First-principles data

compound; space group; case; functional; remark; result
LaZr₂Pd₂; I4/mmm; -; PET-OMat-S (machine-learned potential); -; lowest optical phonon at the zone centre (negative if imaginary) 84.21 cm⁻¹
Pb₄Sn₃Se₂Te₅; R3m; ε_biax = -2.25% in the (0001) plane, all other strains zero; PET-OMat-S (machine-learned potential); -; "energy relative to the unstrained cell 8.857 meV/atom; mean in-plane stress, positive in tension -2.024 GPa"
BaB₂O₃F₂; P31m; in the PbB₂O₃F₂ lattice; rev-vdW-DF2; -; hole mass (harmonic mean over directions) 1.940 m_e
In₃AlSbP₂As; Ima2; under biaxial strain of -1% in the (001) plane; r²SCAN; -; volume 26.9 Å³/atom
Pb₅Cd₂Se₂Te₅; R3m; -; BEEF-vdW; doubtful: it includes the strain energy of another functional's geometry; formation energy -0.41 eV/atom
La6HfNbBi10; P-31m; -; PET-OMAD-S (machine-learned potential); without LO-TO splitting; highest zone-center phonon frequency 150 cm-1
RuPt; Pmma; -; r²SCAN; -; "density of states within about 0.2 eV of the Fermi level 1.527 states/eV per atom; mean Fermi velocity 3.062 10⁵ m/s"
Ru₃Ni; Pmm2; under biaxial strain of +0.75% in the (001) plane; LAK; -; volume 13.5 Å³/atom
SrAg4; I4/mmm; +0.8% biaxial strain in the (100) plane; AM05; -; "density of states within about 0.2 eV of the Fermi level 0.358 states/eV per atom; energy relative to the unstrained cell 0.328 meV/atom; mean in-plane stress, positive in tension 0.194 GPa"
CrAu₅; C2/m; +1% strain applied along the [001] axis; GGA-PBEsol; -; volume 16.6 Å³/atom
V₁₀Ru; C2/m; -; GGA-PBEsol; -; bulk modulus 213 GPa
CrHfCN; R3m; -; PET-OMat-S (machine-learned potential); not the ground state; bulk modulus 222 GPa
MoNi₇; P6̄m2; -; r²SCAN; -; formation energy 0.06 eV/atom
In₃AlP₂Sb₂; P3m1; -; PET-OMAD-S (machine-learned potential); -; "elastic constant C44 18.84 GPa; Poisson's ratio (Hill average) 0.326; Vickers hardness (empirical estimate) 3.128 GPa; longitudinal speed of sound in a polycrystal 4.018 km/s; transverse speed of sound in a polycrystal 2.042 km/s; elastic Debye temperature 223.6 K"
H-type La2Si2O7; P-1; -0.75% uniaxial strain along [010]; DD-RSH-CAM; -; computed band gap 8.63 eV
Mg₄Se₂I₃Br; Cm; -; HSE06+D3(BJ); -; volume 25.9 Å³/atom
TiNiCu₂; P4/nmm; -; r²SCAN; -; bulk modulus 167 GPa
EuCa₆; R3̄; under biaxial strain of -1.2% in the (0001) plane; HSE; doubtful: the average over energy may be far from the value at the Fermi level itself, and can even change the other way; density of states within about 0.2 eV of the Fermi level 1.009 states/eV per atom
Sr₂YBiO₂Te₃; Cm; under biaxial strain of -2.4% in the (001) plane; r²SCAN; -; mean electron effective mass 0.63 m_e
C₂H₄O₂SSe; Pc; pressurized to 4.5 GPa; r2SCAN+rVV10+SOC; -; mean electron effective mass 0.82 m_e
beta′-TaRu; -; ε = +1.5% along [001], all other strain components zero; HSE; -; computed band gap 0.00 eV
MnPtCoAl; F4̄3m; -; HSE; -; computed band gap 0.00 eV
Cd₂Zn₃Te₂O₃; P1; -; HSE; -; computed band gap 0.86 eV
IrNi5; P-62m; -; rVV10+SOC; -; "density of states within about 0.2 eV of the Fermi level 1.647 states/eV per atom; largest spin moment on one atom 0.639 μB; largest orbital moment on one atom, in size 0.061 μB"